First-principles data

mBJ run on copper gallium telluride (space group P4̄m2, #115) finished: median photon energy of the optical transitions = 3.931 eV
DFT (r2SCAN) run on Mg2ZrTiO6 (space group R3), +2% biaxial strain in the (11-20) plane finished: median photon energy of the optical transitions = 7.598 eV, strain energy per atom = 7.675 meV atom⁻¹, direction-averaged in-plane stress σip (positive for tension) = 5.806 GPa